DFT results

Task: estimate the r²SCAN+D3(BJ) result for tetragonal CHN (under an applied pressure of 1 GPa).
Answer: mean atomic volume 11.6 Å3/atom

Q: What does rev-vdW-DF2 give for trigonal HfV2SSe5 (P3m1)?
A: The magnetic moment per atom is 0.22 μ_B/atom.

Task: estimate the OFR2 result for ZrTaSiSn (P3m1).
Answer: computed bandgap energy 0.00 eV

Task: estimate the DFT-PBEsol result for cubic Cs2RuF6 (Fm-3m).
Answer: magnetic moment per atom 0.22 μ_B/atom

Task: estimate the DFT-HSE06 result for Rb2SiH6 (Fm-3m).
Answer: computed lowest direct band-gap energy E_dir 3.569 eV, Voigt–Reuss–Hill shear modulus 10.03 GPa, isotropic Young's modulus in the Voigt–Reuss–Hill (VRH) scheme 25.30 GPa, C11 30.75 GPa, C12 11.03 GPa and C44 10.15 GPa

Q: What does DFT (LDA) give for rhombohedral NaUSe4 (R-3m)?
A: The ΔHf is -0.68 eV atom⁻¹.

Q: What does DFT-r2SCAN give for tetragonal Pb3Zn2S5 (I-4m2)?
A: The strong optical absorption onset E_onset at 10 μm⁻¹ is 2.191 eV, the optical reflectivity at a wavelength of 589 nm is 29.79 %, the refractive index at 589 nm is 3.359, the extinction coefficient at 589 nm is 0.370, the refractive index at 193 nm is 1.413 and the extinction coefficient at 193 nm is 1.870.

Task: estimate the DFT-PBEsol result for orthorhombic Ta2W3C2N3 (Amm2) (ε_biax = -3% in the (010) plane).
Answer: DOS near EF (about ±0.2 eV) 0.186 states/eV per atom, elastic strain energy 56.25 meV per atom and average of the two in-plane principal stresses (tension taken as positive) -29.50 GPa

Task: estimate the DFT-r2SCAN result for trigonal SnSi5 (P-3m1).
Answer: crystal density 3.254 g cm⁻³, average nearest-neighbour interatomic distance 2.400 angstrom, cell parameter a 3.932 angstrom, unit-cell parameter c 19.76 angstrom and ⟨d⟩ from the Sn site to its 4 NNs 2.669 angstrom

Task: estimate the HSE06+D3(BJ) result for orthorhombic HfBr2I2 (Cmmm) (remark: doubtful: it includes the strain energy of another functional's geometry).
Answer: ΔHf -1.52 eV atom⁻¹

Q: What does rev-vdW-DF2 give for ZrSnSe2Te2 (P-3m1)?
A: The mean atomic volume is 28.9 Å3/atom.

Task: estimate the DFT-HSE06 result for monoclinic CrTa4NbB6 (P2/m).
Answer: DOS near EF (about ±0.4 eV) 0.207 states/eV per atom

Q: What does DFT-HSE06 give for tetragonal U3Si (I4/mcm) (ε_biax = +0.8% in the (100) plane)?
A: The elastic strain energy is 2.596 meV per atom and the average of the two in-plane principal stresses (tension taken as positive) is 2.736 GPa.

Task: estimate the HISS result for monoclinic Sn2MnSe3S3 (Cm) (ε_biax = +1% in the (001) plane).
Answer: computed bandgap energy 0.20 eV

Task: estimate the vdW-DF-cx result for tetragonal TiNbCu4Al2 (P4/mmm).
Answer: computed bandgap energy 0.00 eV

Task: estimate the MACE-MPA-0 (machine-learned potential) result for cubic SrNbS3 (Pm-3m).
Answer: ΔHf -1.24 eV atom⁻¹

Task: estimate the B1WC result for rhombohedral YInCO (R-3m).
Answer: computed bandgap energy 1.29 eV

Q: What does GLLB-SC give for H3GaNF3 (Aem2) (+2.25% biaxial strain in the (010) plane)?
A: The conduction-band effective mass is 0.61 m0.

Q: What does RPA@r²SCAN give for hexagonal CaMgPH (P6_3mc)?
A: The ΔHf is -0.91 eV atom⁻¹.

Q: What does PET-OMat-S (machine-learned potential) give for rhombohedral ScVB2O6 (R-3)?
A: The lowest optical-branch frequency at the BZ center (negative for an imaginary mode) is 208.2 cm-1.

Q: What does DFT (LDA) give for monoclinic AgCdInSe3 (Cm) (ordering with Cm symmetry, 57% of pairs unlike) (remark: doubtful: it includes the strain energy of another functional's geometry)?
A: The ΔE relative to the Cm ordered structure (71% unlike pairs) is 3.365 meV per atom.

Task: estimate the DFT-HSE06 result for monoclinic Mg2MoO5 (C2).
Answer: ⟨d⟩ from the Mg site to its 6 NNs 2.160 angstrom

Task: estimate the EAM (force field) result for orthorhombic Co2Pt2Ni (Imm2) (ε_biax = -1.5% in the (001) plane).
Answer: elastic strain energy 4.711 meV per atom and average of the two in-plane principal stresses (tension taken as positive) -4.023 GPa

As measured, unstrained YVO4 (I41/amd) has a band gap of 3.8 eV.
Task: estimate the DFT-HSE06 result for scheelite-type YVO4 (+2.4% (100) biaxial strain, out-of-plane dimension fixed).
Answer: computed bandgap energy 4.45 eV

Task: estimate the DFT-PBEsol result for tetragonal TaAu6Sb (P4/mmm).
Answer: crystal density 16.99 g cm⁻³, average nearest-neighbour interatomic distance 2.876 angstrom, cell parameter a 4.186 angstrom, unit-cell parameter c 8.282 angstrom and ⟨d⟩ from the Au site to its 12 NNs 2.950 angstrom

Q: What does DFT-PBEsol give for orthorhombic InGa3Al2N6 (C222)?
A: The lowest optical-branch frequency at the BZ center (negative for an imaginary mode) is 144.6 cm-1, the one-third of the trace of the high-frequency dielectric tensor is 5.805 and the n∞ (orientational average) is 2.409.

Task: estimate the r²SCAN+rVV10 result for Si3GeS8 (I-42m) (remark: doubtful: it includes the strain energy of another functional's geometry).
Answer: ΔHf -0.69 eV atom⁻¹

Q: What does rVV10 give for orthorhombic HfTe5 (Cmcm) (in the CrTe5 lattice)?
A: The K0 is 37 GPa.

Q: What does DFT-PBEsol give for tetragonal Sn3Ge3Se5Te (P4mm) (ε_biax = +1.6% in the (001) plane)?
A: The mean atomic volume is 25.6 Å3/atom.

Q: What does BEEF-vdW give for ZnAlAsSe (R3m)?
A: The direction-averaged hole mass mh (harmonic mean) is 0.239 m0.

Q: What does PET-MAD-S 1.6 (machine-learned potential) give for A15 V3Ir (shear strain of +1.5% between the [110] and [001] directions)?
A: The elastic strain energy is 1.105 meV per atom and the τ is 1.770 GPa.

Task: estimate the DFT-r2SCAN result for tetragonal Ba4Ti3Se10 (I4/mmm).
Answer: ΔHf -1.78 eV atom⁻¹